According to DFT (r2SCAN), BaHg in Pm-3m has a theoretical density of 7.77 g/cm3, an energy above the convex hull of competing phases of -46 meV/atom, a cohesive energy of 1.84 eV per atom and a density of states at the Fermi level of 0.69 per eV per atom.